Simulation summary

When HgZn$_{4}$STe$_{4}$ (space group I$\bar{4}$) is calculated with HSE06, the frequency of the lowest Γ-point optical mode (negative values denote imaginary frequencies) is 46.28 cm-1.
We ran HSE06 on CuGa$_{3}$Sb$_{2}$Se$_{2}$ (space group P$\bar{4}$m2) and found that its frequency of the lowest Γ-point optical mode (negative values denote imaginary frequencies) is 50.66 cm-1.
We ran r2SCAN on GdAuF$_{6}$ (space group R$\bar{3}$) (remark: doubtful: it relaxed to a cell whose proportions differ from the given one's by over 8%) and found that its frequency of the lowest Γ-point optical mode (negative values denote imaginary frequencies) is 100.1 cm-1.
We ran HSE06 on Ir$_{4}$Cu$_{3}$ (space group R3) and found that its frequency of the lowest Γ-point optical mode (negative values denote imaginary frequencies) is 103.0 cm-1.
We ran PBEsol on CoPd$_{3}$ (space group I4/mmm) and found that its frequency of the lowest Γ-point optical mode (negative values denote imaginary frequencies) is 150.9 cm-1.
We ran PBEsol on ZrNiSi (space group C2/m) and found that its frequency of the lowest Γ-point optical mode (negative values denote imaginary frequencies) is 112.1 cm-1.
We ran HSE06 on Ag$_{2}$SrSnCl$_{6}$ (space group R3) and found that its frequency of the lowest Γ-point optical mode (negative values denote imaginary frequencies) is 27.68 cm-1.
We ran PBEsol on MgCu$_{2}$GeSe$_{4}$ (space group I$\bar{4}$2m) and found that its frequency of the lowest Γ-point optical mode (negative values denote imaginary frequencies) is 52.32 cm-1.